At the r²SCAN level, FRbSe₂Sn [No. 11] shows a cell length a of 8.113 Å, a unit cell dimension b of 3.897 Å, a unit-cell edge length c of 8.808 Å, a crystal density of 4.746 g/cm³, an avg. NN distance rNN of 2.450 Å and a lattice parameter β (conventional cell) of 106.7 deg.